DFT results

HSE06+D3 predicts that CuBe2GaTe4 [I-42m, tetragonal] has a computed least direct gap of 2.35 eV, a computed band gap with spin-orbit coupling of 1.26 eV, a density of 5.80 g/cm³ and an energy above competing phases of 19 meV/atom. HSE predicts that Be2TeSe [I-42d] has a computed least direct gap of 2.93 eV. HSE gives Ca4Al2Si2O11 [C2, monoclinic] a computed least direct gap of 6.59 eV. HSE gives InVO4 [P-1] a computed least direct gap of 3.91 eV and a density of 5.53 g/cm³. Experiment gives InVO4 (phase not stated) a density of 4.61 g/cm³ (crystalline phase). HSE gives CuVO3 [R3c, rhombohedral] a computed least direct gap of 1.42 eV. HSE gives KPrTe2 [R-3m, rhombohedral] (remark: 4f levels left out) a computed least direct gap of 2.65 eV and a computed band gap with spin-orbit coupling of 1.58 eV. HSE gives Na5Y4Si4O16F [I-4, tetragonal] a computed least direct gap of 6.74 eV and a computed band gap with spin-orbit coupling of 6.70 eV. r2SCANh gives Ga3O3(AsO4) [R3m, rhombohedral] a computed least direct gap of 4.57 eV, a computed band gap with spin-orbit coupling of 4.47 eV, a density of 5.22 g/cm³ and an energy above competing phases of 16 meV/atom. HSE gives Sr2BiRuO6 [C2/m, monoclinic] a computed least direct gap of 1.29 eV and a computed band gap with spin-orbit coupling of 1.12 eV. HSE gives HgZnSeS [R3m, rhombohedral] a computed least direct gap of 1.23 eV and a computed band gap with spin-orbit coupling of 1.18 eV. HSE gives Zn2PN3 [Cmc21, orthorhombic] a computed least direct gap of 5.02 eV. HSE predicts that bismuth indate [Pna21, orthorhombic] has a computed least direct gap of 4.29 eV and a computed band gap with spin-orbit coupling of 3.74 eV. r2SCAN+rVV10 gives B3 beryllium sulfide a computed least direct gap of 6.21 eV. HSE predicts that inverse spinel magnesium orthostannate [Imma, orthorhombic] has a computed least direct gap of 4.48 eV and a computed band gap with spin-orbit coupling of 4.48 eV. HSE gives tristrontium aluminate [R3, rhombohedral] a computed least direct gap of 5.15 eV and a computed band gap with spin-orbit coupling of 5.06 eV. Experiment gives Sr3Al2O6 (Pa-3) a band gap of 6.3 eV. r2SCAN0 gives ringwoodite (magnesium orthosilicate) a computed least direct gap of 8.54 eV, a density of 3.63 g/cm³ and an energy above competing phases of 52 meV/atom. Experimentally, it has a density of 3.55 g/cm³ (γ spinel, 298 K, magnesium end-member). Experimentally, Mg2SiO4 (forsterite, Pnma) has a band gap of 8.7 eV (300 K, normal-incidence specular reflectance).